Simulation summary

Nb3Te2 (space group I4/mmm), -1.5% uniaxial strain along [110] | r²SCAN+D3(BJ) | volume 22.0 Å³ per atom